NbGa3 in I4/mmm by linear response in r2SCAN → electron-phonon coupling λ 0.11
ZrGe2 (zirconium digermanide) in #63 by linear response in r2SCAN → electron-phonon coupling λ 0.29
LaCoAl4 in #51 by linear response in r2SCAN → electron-phonon coupling λ 0.19
Sc3GaN in Pm-3m by linear response in r2SCAN → electron-phonon coupling λ 0.19
BaAgGe in #44 by linear response in r2SCAN → electron-phonon coupling λ 0.188
tetragonal molybdenum monoboride by linear response in r2SCAN → electron-phonon coupling λ 0.40
NdRhGe3 in #107 by linear response in r2SCAN → electron-phonon coupling λ 0.42
rock-salt yttrium monoselenide in #225 by linear response in PBEsol → electron-phonon coupling λ 0.73
Ta4C3 in #160 by linear response in r2SCAN → electron-phonon coupling λ 0.29
Zr2NiAs in P21/m by linear response in r2SCAN → electron-phonon coupling λ 0.35
SmPdGe in #62 by linear response in r2SCAN → electron-phonon coupling λ 0.689
InSb4Te7 in #164 by linear response in PBEsol → electron-phonon coupling λ 0.60
Zr3ON in #148 by linear response in r2SCAN → electron-phonon coupling λ 0.64
Sc2O in #141 by linear response in r2SCAN → electron-phonon coupling λ 0.27
ScCu2 in #139 by linear response in r2SCAN → electron-phonon coupling λ 0.23
Sc3AsSe2 in #164 by linear response in r2SCAN → electron-phonon coupling λ 0.49
Zr2Al3 in #43 by linear response in r2SCAN → electron-phonon coupling λ 0.32
ZrMoP in P4/nmm by linear response in PBEsol → electron-phonon coupling λ 0.60
Ho2Sc3Se6 in #12 by linear response in r2SCAN → electron-phonon coupling λ 0.40
ZrNb3C4 in R-3m by linear response in r2SCAN → electron-phonon coupling λ 0.90
YZnAlGe2 in #156 by linear response in r2SCAN → electron-phonon coupling λ 0.22
Y8InSe4 in #87 by linear response in r2SCAN → electron-phonon coupling λ 0.30
TiNb3C4 in #65 by linear response in r2SCAN → electron-phonon coupling λ 0.77
LaPd2Al3 in #191 by linear response in r2SCAN → electron-phonon coupling λ 0.43